Calculated properties

## TiLuN₂ in P4/mmm, Ge substitutional on N (next to 2 Lu and 4 Ti), 1 in 16
GGA-PBE results
density of states within about 0.4 eV of the Fermi level: 0.296 states/eV per atom

## Hf2Ti3N5 in C2/m, C substituting for N (site 1 of 3), 1 in 15
GGA-PBEsol results
density of states within about 0.4 eV of the Fermi level: 0.377 states/eV per atom

## cubic Laves phase Al₂La in Fd-3m
WC results
density of states within about 0.4 eV of the Fermi level: 0.605 states/eV per atom

## YSb in Immm
GGA-PBEsol results
density of states within about 0.4 eV of the Fermi level: 0.172 states/eV per atom
Drude plasma energy (mean over directions): 2.770 eV
resistivity times mean free path, ρλ (mean over directions): 47.74 10⁻¹⁶ Ω m²

## VWTi₂O₈ in Cm
r²SCAN results
density of states within about 0.4 eV of the Fermi level: 0.282 states/eV per atom
spin polarisation near the Fermi level: 50.35 %
largest spin moment on one atom: 1.449 μB

## Nb₂Hf₄TiTaSi₈ in Cmmm
r²SCAN results
density of states within about 0.4 eV of the Fermi level: 0.466 states/eV per atom

## Al₃Si in P6₃/mmc
PBE+D3(BJ) results
density of states within about 0.4 eV of the Fermi level: 0.435 states/eV per atom

## rock-salt ZrN
AM05 results
density of states within about 0.4 eV of the Fermi level: 0.323 states/eV per atom

## 1T-TaSe₂ in P-3m1
r²SCAN results
density of states within about 0.4 eV of the Fermi level: 0.447 states/eV per atom

## Ru₃LaGeSi in P-6c2, As substitutional on Ge, 16.7% As
GGA-PBEsol results
density of states within about 0.4 eV of the Fermi level: 0.801 states/eV per atom

## CuSnPF in P4/mmm, neutral Sn antisite on the Cu site, 32-atom cell
GGA-PBEsol results
density of states within about 0.4 eV of the Fermi level: 0.215 states/eV per atom

## Ge₃Si₂C in Cm, neutral C vacancy (next to 1 Ge and 3 Si), 36-atom cell
GGA-PBEsol results
density of states within about 0.4 eV of the Fermi level: 0.130 states/eV per atom